{"compound": "Zr₈ON₇", "space_group": "Fm3̄m", "method": "r2SCAN meta-GGA", "density [g/cm3]": 7.25, "decomposition energy (negative if stable) [meV per atom]": 44, "cohesive energy [eV atom⁻¹]": 7.15, "density of states at the Fermi level [per eV per atom]": 0.31}
{"compound": "LiTiPtIn", "space_group": "F-43m", "system": "temperature: 600, bands: hse06, carriers: holes, doping: 19", "method": "perturbation theory (r²SCAN)", "ε_∞ (AMSET input)": 19.9}
{"compound": "BaCdZnP2", "space_group": "P3m1", "method": "DD-r²SCANH with spin-orbit coupling", "difference between the lowest direct and fundamental band gaps (E_dir − E_g) in DD-r2SCANH [eV]": 0.00}
{"compound": "ordered Sn₂SiTe₀.₂₅Se₁.₂₅S₂.₅", "space_group": "P1", "method": "r²SCAN+rVV10", "volume per atom [Å^3/atom]": 26.2}
{"compound": "PaNbO₅", "space_group": "Pnma", "method": "r2SCAN meta-GGA", "total magnetic moment per atom [μB per atom]": 0.00}
{"compound": "Os₂TiSi", "space_group": "Fm3̄m", "method": "r2SCAN meta-GGA", "total magnetic moment per atom [μB per atom]": 0.00}
{"compound": "Cd₂Sn₂GeTe₃Se₂", "space_group": "R3m", "method": "r²SCANh", "computed E_g [eV]": 1.28}
{"compound": "LiGeNbO₅", "space_group": "Pnma", "system": "(102) slab", "method": "r²SCAN+rVV10", "surface energy per unit area [J m-2]": 1.13}